First-principles data

Q: What does r²SCAN+U fit to orders, mean field give for AgMnIO6 (space group #149) (transition: Curie)?
A: The mean-field TC from exchange constants fitted to the energies of magnetic configurations is 40 K.